First-principles data

At the r²SCAN level, the Pb2Sn2S3Te (1 0 0) surface in P-1 (d_slab = 6.9 Å) (remark: doubtful: the gap is so narrow that the bands may be crossed or inverted) shows a calculated direct gap Eg,dir of 0.097 eV.

According to HISS, a sheet of Ca2CdI6 in C2/m (3 layers) has a calculated direct gap Eg,dir of 4.073 eV.

According to HSE, the (010) surface of SrPb4Se5 in Immm (6.1 Å film) has a calculated direct gap Eg,dir of 1.847 eV.

According to HSE12, the Fr5Br2I3 (1 1 0) surface in C2/m (d_slab = 20.3 Å) has a calculated direct gap Eg,dir of 4.545 eV.

At the r²SCAN level, the (010) surface of Ca4PBr5 in C2/m (8.3 Å film) shows a calculated direct gap Eg,dir of 2.225 eV.

According to HSEsol, a (0 0 1) slab of indium tantalate (InTaO4) in C2/m (d_slab = 6.6 Å) has a calculated direct gap Eg,dir of 3.987 eV.

According to SCAN+rVV10, an ultrathin sheet of scandium(III) selenide (Sc2Se3) in P-3m1 (1L) has a calculated direct gap Eg,dir of 2.322 eV. In experiments on bulk Sc2Se3 (Fddd), the band gap is 2.13 eV.

According to HSE, the (010) surface of Ba2Zn2PAsO in Cm (8.1 Å film) has a calculated direct gap Eg,dir of 1.674 eV.

At the HISS level, the InAl2B2As5 (0 1 0) surface in Cm (d_slab = 7.5 Å) shows a calculated direct gap Eg,dir of 1.795 eV.

At the HSE12 level, the Ba2HgAsBi (1 0 0) surface in Cmc21 (d_slab = 9.5 Å) shows a calculated direct gap Eg,dir of 0.793 eV.

According to HSE, Ba2GaSnAs in P21/m has a calculated direct gap Eg,dir of 0.629 eV.

According to HSE, CdHg2Zn2S5 in R3m has a calculated direct gap Eg,dir of 1.255 eV.

According to HSE, the Ba2SH2 (11-20) surface in P-3m1 (d_slab = 8.9 Å) has a calculated direct gap Eg,dir of 3.324 eV.

According to r²SCAN, the La2PtSe (11-20) surface in P63/mmc (d_slab = 6.2 Å) has a calculated direct gap Eg,dir of 0.261 eV.

At the GGA-PBEsol level, a (1 0 0) slab of bismuth oxyselenide (Bi2O2Se) in C2/c (d_slab = 4.1 Å) shows a calculated direct gap Eg,dir of 1.807 eV.

At the BLYP+D3 level, the Cd2STe (1 0 0) surface in Pmn21 (d_slab = 13.1 Å) shows a calculated direct gap Eg,dir of 1.439 eV.